DFT results

formula & symmetry & case & theory & Bader charge of the P atom in charge state 0 [e] \\
\hline
rhombohedral bismuth selenide & #166 & P_Bi defect & r²SCAN+rVV10 & 0.42 \\